Computed values

Calculations on SiTiN2F2 [Cmmm] (on the lattice of SiGeN2F2) with PBE+D3(BJ) yield a spin polarisation near the Fermi level of 4.09 %.